Computed values

Task: estimate the PBEsol+SOC result for A15 Zr3Au [Pm-3n].
Answer: phonon energy below which half of the resistivity at 77 K lies 14 meV